Calculated properties

DFT (PBE) gives the SnGeO4 (001) surface [P2/c] (film thickness 10.1 Å) a surface energy σ of 1.36 J m-2.
DFT (PBEsol) gives the WC-type vanadium nitride (11-20) surface (film thickness 5.5 Å) (remark: doubtful: it includes the strain energy of another functional's geometry) a surface energy σ of 3.49 J m-2.
DFT (PBEsol) predicts that the TaSiAs (100) surface [P4/nmm] (film thickness 7.0 Å) has a surface energy σ of 2.15 J m-2.
DFT (PBE) gives the Cd2Hg3Se2Te3 (100) surface [Imm2] (film thickness 4.5 Å) (remark: doubtful: it includes the strain energy of another functional's geometry) a surface energy σ of 0.10 J m-2.
MEAM (force field) gives the D022 VNi3 (100) surface [I4/mmm] (film thickness 7.0 Å) a surface energy σ of 2.08 J m-2.
DFT (PBE) gives the (110) surface of FeCoMn2 [F-43m] (4.0 Å film) a surface energy σ of 2.36 J m-2.
PET-MAD-S 1.6 (machine-learned potential) gives the ZrTiN (100) surface [Pmn21] (film thickness 7.9 Å) a surface energy σ of 2.45 J m-2.
PET-OMat-S (machine-learned potential) predicts that the dicobalt boride (101) surface [I4/mcm] (film thickness 6.4 Å) has a surface energy σ of 2.67 J m-2.
DFT (r2SCAN) predicts that the ThCr2Si2-type LaPd2As2 (100) surface (film thickness 4.3 Å) (remark: doubtful: it includes the strain energy of another functional's geometry) has a surface energy σ of 0.93 J m-2.
DFT (r2SCAN) gives the niobium iron antimonide (110) surface [F-43m] (film thickness 4.2 Å) (remark: doubtful: it includes the strain energy of another functional's geometry) a surface energy σ of 1.99 J m-2.
DFT (PBEsol) predicts that the SrCaF4 (101) surface [P4/mmm] (film thickness 9.7 Å) has a surface energy σ of 0.38 J m-2.
PBE+rVV10L gives the dinickel boride (101) surface [I4/mcm] (film thickness 6.4 Å) (remark: doubtful: it includes the strain energy of another functional's geometry) a surface energy σ of 2.62 J m-2.
WC gives the Pd2AuSn2 (11-20) surface [P3m1] (film thickness 4.4 Å) (remark: doubtful: it includes the strain energy of another functional's geometry) a surface energy σ of 0.99 J m-2.
DFT (r2SCAN) gives the (11-20) surface of WSiC2 [P63mc] (6.2 Å film) (remark: doubtful: it includes the strain energy of another functional's geometry) a surface energy σ of 2.06 J m-2.
DFT (PBEsol) gives the AgCuS2 (010) surface [P21/c] (film thickness 9.5 Å) (remark: doubtful: it includes the strain energy of another functional's geometry) a surface energy σ of 0.99 J m-2.
optB86b-vdW gives the B1 indium nitride (110) surface (film thickness 8.2 Å) (remark: doubtful: it includes the strain energy of another functional's geometry) a surface energy σ of 1.79 J m-2.
SCAN predicts that the (0001) surface of α-Ti [P63/mmc] (4.6 Å film) (remark: doubtful: it includes the strain energy of another functional's geometry) has a surface energy σ of 2.07 J m-2. In experiments on Ti (P63/mmc), the mean surface energy is 1.7 J/m².
DFT (PBEsol) predicts that the Ag3CuSn2 (010) surface [Immm] (film thickness 4.2 Å) has a surface energy σ of 0.84 J m-2.
DFT (PBE) gives the BAlAsSb (11-20) surface [R3m] (film thickness 7.8 Å) a surface energy σ of 0.71 J m-2.
DFT (PBEsol) predicts that the (010) surface of ZrP2 [Pnma] (3.5 Å film) has a surface energy σ of 1.33 J m-2.
revPBE predicts that the (110) surface of Mn2ZnAl [P4/mmm] (3.8 Å film) (remark: doubtful: it includes the strain energy of another functional's geometry) has a surface energy σ of 1.76 J m-2.
PBE+D3(BJ) predicts that the hcp magnesium (10-10) surface [P63/mmc] (film thickness 22.0 Å) (remark: doubtful: it includes the strain energy of another functional's geometry) has a surface energy σ of 0.83 J m-2. When Mg (P63/mmc) is measured, the mean surface energy is 0.79 J/m².
PW91 predicts that the (110) surface of Cu [Fm-3m] (10.1 Å film) has a surface energy σ of 1.93 J m-2. In the lab, Cu (Fm-3m) shows a mean surface energy of 1.65 J/m² (solid-vapor).
DFT (PBEsol) gives the rocksalt lead selenide (110) surface (film thickness 8.6 Å) a surface energy σ of 0.37 J m-2.
DFT (PBE) gives the (001) surface of W2MoSi6 [C222] (19.8 Å film) (remark: doubtful: it includes the strain energy of another functional's geometry) a surface energy σ of 2.00 J m-2.
PET-OMAD-S (machine-learned potential) predicts that the MgZnSe2 (11-20) surface [R3m] (film thickness 6.1 Å) has a surface energy σ of 0.45 J m-2.
revPBE+D3(BJ) predicts that the In3GaN3As (11-20) surface [P3m1] (film thickness 7.1 Å) (remark: doubtful: it includes the strain energy of another functional's geometry) has a surface energy σ of 0.83 J m-2.
DFT (PBE) gives the CoPd (11-20) surface [P-6m2] (film thickness 9.3 Å) (remark: doubtful: it includes the strain energy of another functional's geometry) a surface energy σ of 1.93 J m-2.
PET-OMat-S (machine-learned potential) predicts that the (001) surface of ZnAs [Pbca] (11.5 Å film) has a surface energy σ of 0.39 J m-2.
PBEsol+D3(BJ) predicts that the face-centered cubic gold (111) surface (film thickness 21.2 Å) (remark: doubtful: it includes the strain energy of another functional's geometry) has a surface energy σ of 1.76 J m-2. When Au (fcc, Fm-3m) is measured, the mean surface energy is 1.4 J/m².
PET-OMat-S (machine-learned potential) gives the TiNb3Ru6Al2 (10-10) surface [P-3m1] (film thickness 11.3 Å) a surface energy σ of 2.46 J m-2.
WC gives the gallium phosphate (100) surface [I-4] (film thickness 9.9 Å) (remark: doubtful: it includes the strain energy of another functional's geometry) a surface energy σ of 0.86 J m-2.